Simulation summary

With r2SCAN+rVV10, we obtain for the band of the Si-O stretch of O bonded to Hf and Si (one mode per cell) at the reacting site after the step O-H* + Hf(NEtMe)4 → O-Hf(NEtMe)3* + HNEtMe on α-cristobalite SiO2(101) with 4.9 single silanols per nm² (1.6 nm² cell) (remark: such values missed their lab check in r2SCAN+rVV10; the product may have lower forms) a harmonic normal-mode frequency of 1066 cm⁻¹.
Calculations on the band of the scissor of NH2 bonded to Si (one mode per cell) at the reacting site after the step N-MoCl4* + NH3 → N-MoCl3(NH2)* + HCl (earlier: MoCl5 binds at N-H and loses Cl as HCl; one surface proton had also moved) on β-Si3N4(0001) with 6.0 NH2/nm² and 6.0 NH/nm² (slab model with a cell area of 1.5 nm²) with r2SCAN+rVV10 (remark: such values missed their lab check in r2SCAN+rVV10; the product may have lower forms) yield a harmonic normal-mode frequency of 1536 cm⁻¹ and a harmonic band position after H → D exchange of 1145 cm⁻¹.
Calculations on Ca on Al's site next to interstitial H in alpha-Al2O3 (R-3c) (charge 0, C1 symmetry, local vibrational mode: the 2nd highest of 2, a bend or wag of H across its bond to O) with PBEsol at r2SCAN's lattice yield a mode frequency (harmonic) of 1196 cm⁻¹.
With RPBE at r2SCAN's lattice, we obtain for Ge_Si-H_i in diamond cubic Si (charge -1, C3v symmetry, local vibrational mode: the 2nd highest of 2, a bend or wag of H across its bond to Si, 2-fold degenerate) a harmonic wavenumber for a supercell of 64 lattice sites with single-k-point sampling of 773 cm⁻¹.
With DFT-PBEsol, we obtain for the band of the O-H stretch of OH bonded to two Hf (the 2nd highest in wavenumber of 3 such; 2 modes per cell) on amorphous HfO2 with a surface OH density of 6.7 nm⁻² (slab model with a cell area of 1.2 nm²) (remark: such values missed their lab check in r2SCAN+rVV10; one small patch, and a learned potential made the glass) a harmonic vibrational frequency (intensity-weighted average) of 3698 cm⁻¹.